Simulation summary

L12 TiIr<sub>3</sub> [Pm-3m, No. 221], In incorporated on the Ir sublattice, substitution level 1/24 / vdW-DF (remark: doubtful: it includes the strain energy of another functional's geometry) / ΔE<sub>sub</sub> 1.01 eV
Ni4ZnO5 [C2/m] / PBEsol (remark: not the ground state; doubtful: the moment doesn't fit the electron count, so bands are partly filled on this k-mesh) / average DOS within approximately ±0.4 eV of the Fermi level 0.570 states/eV per atom / spin polarization P close to the Fermi level -17.83 % / largest local spin magnetic moment μ<sub>spin</sub> 1.410 Bohr magnetons